DFT results

Compound & Space group & Case & Method & Remark & Work function [eV] & measured \\
\hline
CoPtSe$_4$ & P2/m & 2D slab, 1-layer & r2SCAN meta-GGA & - & 5.73 & - \\
Nb$_2$WMo$_6$ & C2/m & (110) slab, 8.4-Å-thick slab & HSE03 & - & 3.95 & - \\
SrMgZn & - & slab cut parallel to the (001) plane, thickness ≈ 8 Å, indices referred to the ordered cell, Ba substituted for the outermost Sr & r2SCAN meta-GGA & - & 2.04 & - \\
BaPdGa & P2$_1$3 & (110) slab, 9.6-Å-thick slab & vdW-DF3-opt2 & - & 2.61 & - \\
LaIrGeN & - & (100) film, about 10 Å thick (on the ordered crystal's own axes) & DFT (PBEsol) & - & 3.42 & - \\
Pd$_2$Ag$_5$ & C2/c & (001) slab, 11.0-Å-thick slab & DFT (PBEsol) & - & 4.46 & - \\
Y$_2$Ga$_3$Al$_3$ & R-3m & (10-11) slab, 10.4-Å-thick slab & DFT (PBEsol) & - & 3.64 & - \\
LaAuAs & P3m1 & (11-20) slab, 6.6-Å-thick slab & HISS & - & 3.56 & - \\
La$_2$Fe$_2$P$_2$N & C2/m & (110) slab, 10.4-Å-thick slab & r2SCAN meta-GGA & - & 2.06 & - \\
Ti3MoC4 & C2/m & (010) surface, 4.6 Å film & r2SCAN meta-GGA & - & 4.07 & - \\
Au$_3$Cu$_2$ & - & slab cut parallel to the (001) plane, t$_{film}$ ≈ 13 Å, surface ∥ parent {111}_tet, Ag replacing the outermost Au & DFT-LDA & - & 4.57 & - \\
Na (sodium) & Im-3m & (111) slab, 14.5-Å-thick slab & HSE06 hybrid DFT & doubtful: the k-mesh, or the interpolation on it, may be too coarse & 2.63 & Na (Im-3m): work function = 2.7 eV (polycrystal) \\